Computed values

## rock-salt hafnium nitride (Fm-3m), (001) slab, film thickness 18.2 Å
rev-vdW-DF2 results
remark: doubtful: it includes the strain energy of another functional's geometry
surface energy σ: 1.88 J m⁻²

## MnP-type palladium monosilicide (Pnma), (010) slab, film thickness 6.9 Å
DFT-PBEsol results
surface energy σ: 1.61 J m⁻²

## orthorhombic platinum silicide, (010) slab, film thickness 3.6 Å
DFT (r2SCAN) results
remark: doubtful: it includes the strain energy of another functional's geometry
surface energy σ: 1.20 J m⁻²

## Li2NbBiO6 (R-3), (11-20) surface, 10.5 Å film
DFT-PBE results
surface energy σ: 0.85 J m⁻²

## W3Ge2Si4 (Fmm2), (010) surface, 6.9 Å film
PET-OMat-S (machine-learned potential) results
surface energy σ: 1.67 J m⁻²

## diplatinum silicide (Pt₂Si) (I4/mmm), (100) slab, film thickness 9.8 Å
DFT-PBE results
remark: doubtful: it includes the strain energy of another functional's geometry
surface energy σ: 1.59 J m⁻²

## indium oxide (In₂O₃) (C2/m), (110) slab, film thickness 12.7 Å
rev-vdW-DF2 results
remark: doubtful: it includes the strain energy of another functional's geometry
surface energy σ: 1.45 J m⁻²

## lithium cobalt phosphate (LiCoPO₄) (I-4), (100) slab, film thickness 4.8 Å
WC results
remark: doubtful: it includes the strain energy of another functional's geometry
surface energy σ: 0.70 J m⁻²

## ScTaC₂ (R-3m), (11-20) slab, film thickness 9.5 Å
DFT-PBE results
remark: doubtful: it includes the strain energy of another functional's geometry
surface energy σ: 3.12 J m⁻²

## wurtzite indium antimonide (P6₃mc), (10-10) slab, film thickness 15.7 Å
SevenNet-l3i5+D3(BJ) (machine-learned potential) results
surface energy σ: 0.45 J m⁻²

## greenockite (cadmium sulfide), (10-10) slab, film thickness 14.5 Å
DFT (r2SCAN) results
remark: doubtful: it includes the strain energy of another functional's geometry
surface energy σ: 0.42 J m⁻²

## CrZnTe₂ (R-3m), (11-20) slab, film thickness 3.9 Å
DFT-PBEsol results
remark: not the ground state
surface energy σ: 0.48 J m⁻²

## PbCdTe₂ (R-3m), (11-20) slab, film thickness 6.7 Å
PET-OMat-S (machine-learned potential) results
surface energy σ: 0.30 J m⁻²

## La₂Au₂SnAs (P-6m2), (11-20) slab, film thickness 4.7 Å
DFT-PBEsol results
remark: doubtful: it includes the strain energy of another functional's geometry
surface energy σ: 1.08 J m⁻²

## In2GaAsSb2 (Imm2), (010) surface, 6.6 Å film
DFT (LDA) results
remark: doubtful: it includes the strain energy of another functional's geometry
surface energy σ: 0.62 J m⁻²

## SrCd₂As₂ (P-3m1), (0001) slab, film thickness 14.7 Å
SevenNet-l3i5 (machine-learned potential) results
surface energy σ: 0.35 J m⁻²